Computed values

crystal & space group & functional & BTE-calculated LTC along the a axis at room temperature using r2SCAN [W/(m·K)] & r2SCAN lattice thermal conductivity κL in the b direction at room temperature from the phonon Boltzmann equation [W/(m·K)] & lattice thermal conductivity κL in the c direction at room temperature from the phonon BTE with the r2SCAN functional [W/(m·K)] & mean free path above which phonons carry half of the heat at room temperature (Boltzmann transport, r²SCAN) [nm] & isotopically pure average lattice thermal conductivity at room temperature (r2SCAN, BTE) [W/(m·K)] & r2SCAN BTE 4ph share of heat-carrying phonon scattering at room temperature [%] \\
\hline
Bi1 In1 Se3 & P2_1/m & r2SCAN+rVV10 & 0.87 & 1.40 & 0.94 & 18.3 & 1.07 & 8.0 \\
barium germanate & P-1 & DFT-r2SCAN & 1.24 & 1.35 & 1.35 & 24.8 & 1.38 & 7.9 \\